First-principles data

RuCoCuAl (space group P4mm), +2.25% shear strain between [001] and [110] | HSE12s (remark: doubtful: the run may have ended in a false, metastable or unconverged electronic or spin state) | D(E) averaged from about 0.2 eV below to about 0.2 eV above E$_{F}$: 0.285 states/eV per atom | spin polarization P close to the Fermi level: -29.52 % | highest spin moment of any atom: 1.867 Bohr magnetons
Mg2 Se5 Te1 Zn4 (space group Cm), (100) biaxial strain, ε = -1% | HSE06 | lattice parameter along the a axis: 21.62 angstrom | b: 4.103 angstrom | c lattice constant: 7.095 angstrom | crystallographic density D$_{x}$: 4.645 g/cm^3 | average nearest-neighbor distance: 2.496 angstrom | shortest bond length from Mg to its first coordination sphere: 2.533 angstrom
In5P2N2Sb (space group C2) | GAM | mean atomic volume: 23.7 Å3/atom
Br4 Cs2 F2 Ti1 (space group C2/m) | vdW-DF-cx | mean atomic volume: 30.6 Å3/atom